Calculated properties

At the hybrid DFT (HSE06) level, Ti2Si2O7 [C2/m] (+2.25% uniaxial strain along [010], other dimensions held) shows a net spin moment of 0.18 Bohr magnetons per atom.
At the hybrid DFT (HSE06) level, Co2 Pd1 Pt1 [P4/mmm, tetragonal] (uniaxially strained by +1% along [001], zero transverse strain) shows a net spin moment of 1.23 Bohr magnetons per atom.
According to DFT (r2SCAN), Fe6 Pd1 Pt1 [Cm, monoclinic] (remark: doubtful: it relaxed to a cell whose proportions differ from the given one's by over 8%) has a net spin moment of 2.30 Bohr magnetons per atom.
At the DFT (PBEsol) level, Cr3 Fe5 [Cmmm, orthorhombic] (-2% equibiaxial strain in (001)) (remark: doubtful) shows a net spin moment of 0.37 Bohr magnetons per atom.
According to hybrid DFT (HSE06), Co1 Mo1 Ru3 Ti3 [P4mm, tetragonal] has a net spin moment of 0.30 Bohr magnetons per atom.
At the BLYP level, Co1 Cu3 Pt4 [I4/mmm, tetragonal] shows a net spin moment of 0.00 Bohr magnetons per atom.
At the rMS-RPBEl level, Al1 Fe1 Ga1 [Pmmm, orthorhombic] shows a net spin moment of 0.21 Bohr magnetons per atom.
At the DFT (LDA) level, Ca2CoZnO6 [C2/m] shows a net spin moment of 0.30 Bohr magnetons per atom.
At the DFT (r2SCAN) level, Bi1 Fe1 O6 Sn1 Sr1 [R3, rhombohedral] (lattice fixed to that of SrBiFeTiO6) shows a net spin moment of 0.50 Bohr magnetons per atom.
According to hybrid DFT (HSE06), Fe3Co4Si [I4/mmm] has a net spin moment of 2.00 Bohr magnetons per atom.
At the r2SCAN+D3(BJ)+SOC level, Hf2 S2 Se4 V1 [P-3m1, trigonal] shows a net spin moment of 0.12 Bohr magnetons per atom.
According to HISS, Ge4 Pt1 V2 [R-3m, rhombohedral] has a net spin moment of 0.71 Bohr magnetons per atom.
According to hybrid DFT (HSE06), MnFeAu4Ga2 [P4/mmm] (on the lattice of MnFePt4Ga2) has a net spin moment of 0.97 Bohr magnetons per atom.
According to MS0, Ni9 Sb2 Zn1 [P4/mmm, tetragonal] has a net spin moment of 0.18 Bohr magnetons per atom.
At the vdW-DF2 level, PuSe (plutonium monoselenide) [Pm-3m, cubic] shows a net spin moment of 3.00 Bohr magnetons per atom.
At the TM level, 1T-vanadium ditelluride [P-3m1, trigonal] shows a net spin moment of 0.37 Bohr magnetons per atom.